When the reaction MoOCl* → MoCl* + O* on Mo/N-terminated β-Mo2N(001) is calculated with r2SCAN+rVV10//rev-vdW-DF2 (remark: this method puts whole depositions too far uphill), the reaction energy (each species adsorbed separately) is 1.38 eV.
We ran r2SCAN+rVV10//rev-vdW-DF2 on TaCp(CO)4 adsorbed on Al-terminated Al3Ta(110) precovered with 17.2 Al per nm² (1.86 nm² cell) (remark: the same calculation in rev-vdW-DF2 missed its lab check on clean surfaces) and found that its adsorption energy (negative if bound) is -0.64 eV and its change in adsorption energy from the clean surface (positive if weaker) is 0.29 eV.
We ran r2SCAN-D4//PBE0-D3(BJ) on the gas-phase reaction BH2N(C(CH3)(NCH(CH3)2))(CH(CH3)2) → BH2N(C(CH3)(NCHCH3))(CH(CH3)2) + CH3 (remark: not checked against measurements) and found that its reaction enthalpy at 298 K is 280.9 kJ/mol.
When the reaction Ru(chd)* → Ru* + chd* on Ru/Si-terminated CsCl-type RuSi(110) (chd: 1,3-cyclohexadiene) is calculated with optB88-vdW//rev-vdW-DF2 (remark: this method puts whole depositions too far uphill), the reaction energy (each species adsorbed separately) is 1.10 eV.
When the reaction C (second layer) + Si (top layer) → C (top layer) + Si (second layer) (direct exchange between the top two layers; the two bonded atoms swap places directly, with no adatom or vacancy to help) on Si(001)-(2×1)-H surface (2.36 nm² cell) is calculated with RPBE//r2SCAN+rVV10 (remark: not checked against measurements; a spin crossing wasn't calculated; a structure isn't fully relaxed; its electronic state is in doubt), the activation barrier is 2.80 eV and the reverse barrier is 3.26 eV.
When gas-phase fragmentation of the Rh(CO)3(NO)⁻ anion to Rh(CO)3⁻ and neutral NO is calculated with ωB97M-V//ωB97X-D3(BJ) (remark: not checked against measurements; the double hybrid and the other functionals disagree), the dissociation energy at 0 K is 0.52 eV.
When cleavage of a bond to H in BH2N(C(CH3)(NCH3))(CH3)* forming BHN(C(CH3)(NCH3))(CH3)* and H* on ruthenium (0001) is calculated with optB88-vdW//rev-vdW-DF2 (remark: not checked against measurements), the reaction energy (each species adsorbed separately) is -0.10 eV.
When thermal ALD of NbSi2 on Si-terminated NbSi2(10-12) from NbH3Cp2, then SiH3N(CH3)2 (doses: 10 Pa for 2 s then 100 Pa for 10 s, with 5 s purges) is calculated with a mean-field microkinetic model on r2SCAN+rVV10//rev-vdW-DF2 (worse than guessing on published processes) (remark: this model missed its lab check; the model has no sink for the precursor's carbon, so any that stays limits growth; saturation is unsure, as dense layers rebuild the surface; no growth of NbSi2, with solid Si3N4 favoured; that may be false, as this functional puts deposition too far uphill; not yet steady), the net Nb growth per cycle (200 °C) is 0.00 atoms/nm² and the net Si growth per cycle (200 °C) is 0.00 atoms/nm².